compound & symmetry & method & result \\
\hline
Cs2RbEuF6 & P21/c & r2SCAN meta-GGA & mean Bader basin volume (Cs) 37.9 Å³; mean Bader basin volume (Rb) 25.8 Å³; mean Bader basin volume (Eu) 15.2 Å³; mean Bader basin volume (F) 18.7 Å³ \\
tetragonal CaInGa$_{2}$ & No. 123 & r2SCAN meta-GGA & nearest neighbours (Ca–Ga) 3.12 Å; nearest neighbours (In–Ga) 3.12 Å \\